Computed values

We ran DFT-LDA on 2H-SnS2 (-0.8% (0001) biaxial strain) and found that its volume is 22 Å³ per atom.